Calculated properties

Crystal; Space group; Method; Result; expt.
SrZnCmRuO6; Pc, #7; r²SCAN shifted to the HSE06 gap; "refractive index at long wavelengths 2.41; electronic permittivity 5.80; refractive index at 589 nm 2.60; birefringence at long wavelengths 0.050; birefringence at 589 nm 0.078; onset of direct absorption at 1 per μm 2.67 eV"; -
RbCo(SO4)2; C2/m, #12; r²SCAN+U shifted to the HSE06 gap; "refractive index at long wavelengths 1.79; electronic permittivity 3.21; refractive index at 589 nm 1.95; birefringence at long wavelengths 0.087; birefringence at 589 nm 0.150; onset of direct absorption at 1 per μm 2.58 eV"; -
NaPdPS4; I4/mcm, #140; r²SCAN shifted to the HSE06 gap; "refractive index at long wavelengths 2.27; electronic permittivity 5.17; refractive index at 589 nm 2.44; birefringence at long wavelengths 0.537; birefringence at 589 nm 0.719; onset of direct absorption at 1 per μm 3.10 eV"; -
BaAl2Br8; P2/c, #13; r²SCAN+rVV10 shifted to the HSE06 gap; "refractive index at long wavelengths 1.75; electronic permittivity 3.08; refractive index at 589 nm 1.79; birefringence at long wavelengths 0.005; birefringence at 589 nm 0.006; Abbe number 36"; -
KInUCl6; P-31c, #163; r²SCAN+U shifted to the HSE06 gap; "refractive index at long wavelengths 1.73; electronic permittivity 2.98; refractive index at 589 nm 1.77; birefringence at long wavelengths 0.055; birefringence at 589 nm 0.064; Abbe number 24"; -
LiTlZnBr4; P21/m, #11; r²SCAN shifted to the HSE06 gap + SOC; "refractive index at long wavelengths 1.95; electronic permittivity 3.82; refractive index at 589 nm 2.01; birefringence at long wavelengths 0.080; birefringence at 589 nm 0.094; Abbe number 23"; -
Ca2AgF6; P42/mnm, #136; r²SCAN shifted to the HSE06 gap; "refractive index at long wavelengths 1.52; electronic permittivity 2.32; refractive index at 589 nm 1.55; birefringence at long wavelengths 0.017; birefringence at 589 nm 0.027; onset of direct absorption at 1 per μm 2.69 eV"; -
Sr2AgBi; Fm-3m, #225; r²SCAN+rVV10 shifted to the HSE06 gap; "refractive index at long wavelengths 6.86; electronic permittivity 47.1; refractive index at 589 nm 3.49; onset of direct absorption at 1 per μm 0.30 eV; theoretical onset above band gap 0.24 eV; onset of direct absorption at 10 per μm 0.50 eV"; -
RbK5I6; C2/m, #12; r²SCAN shifted to the HSE06 gap + SOC; "refractive index at long wavelengths 1.72; electronic permittivity 2.96; refractive index at 589 nm 1.76; birefringence at long wavelengths 0.000; birefringence at 589 nm 0.000; Abbe number 26"; -
C12H13NO; P21; r²SCAN+rVV10 shifted to the HSE06 gap; "refractive index at long wavelengths 1.84; electronic permittivity 3.38; refractive index at 589 nm 1.94; birefringence at long wavelengths 0.359; birefringence at 589 nm 0.444; Abbe number 7.8"; -
matlockite lead chloride fluoride; -; r²SCAN shifted to the HSE06 gap; "refractive index at long wavelengths 2.06; electronic permittivity 4.24; refractive index at 589 nm 2.12; birefringence at long wavelengths 0.100; birefringence at 589 nm 0.113; Abbe number 27"; refractive index 2.15 (single crystal, at 420 nm)
Ca10(PO4)6Se; P-3, #147; r²SCAN shifted to the HSE06 gap; "refractive index at long wavelengths 1.73; electronic permittivity 2.98; refractive index at 589 nm 1.75; birefringence at long wavelengths 0.012; birefringence at 589 nm 0.015; Abbe number 51"; -
Ba8As5Br; I-4, #82; r²SCAN+rVV10 shifted to the HSE06 gap; "refractive index at long wavelengths 2.84; electronic permittivity 8.04; refractive index at 589 nm 3.71; birefringence at long wavelengths 0.076; birefringence at 589 nm 0.008; onset of direct absorption at 1 per μm 1.71 eV"; -
K2MnU3O12; R-3m, #166; r²SCAN+U shifted to the HSE06 gap; "refractive index at long wavelengths 2.10; electronic permittivity 4.40; refractive index at 589 nm 2.21; birefringence at long wavelengths 0.074; birefringence at 589 nm 0.086; Abbe number 12"; -
K2Pb3Cl8; C2/m; r²SCAN+rVV10 shifted to the HSE06 gap; "refractive index at long wavelengths 1.81; electronic permittivity 3.28; refractive index at 589 nm 1.86; birefringence at long wavelengths 0.021; birefringence at 589 nm 0.024; Abbe number 24"; -
MnVO3; Cmcm, #63; r²SCAN+U shifted to the HSE06 gap; "refractive index at long wavelengths 1.95; electronic permittivity 3.79; refractive index at 589 nm 2.02; birefringence at long wavelengths 0.214; birefringence at 589 nm 0.233; Abbe number 17"; -